Computed values

With PBEsol on HSE06 geometries, we obtain for an Y interstitial in elemental silicon (Si) (net charge 0, spin state S = 3/2, defect symmetry ~Td) (remark: the ground state is unsure; probably depends on the cell's size) a net spin on all the Si atoms of 2.70 electrons and a net spin on all the Y atoms of 0.30 electrons.